Calculated properties

Within SG4, the MnCrVTi(110) surface [P4mm, #99] (film 10.2 angstroms in thickness) (remark: doubtful: it includes the strain energy of another functional's geometry) is found to have a γ_surf of 3.02 J/m2. Ga₅Ni₄Ru [P4/mmm, #123] was studied in PBEsol (remark: without LO-TO splitting), where its top zone-centre optical mode equals 239 cm^-1.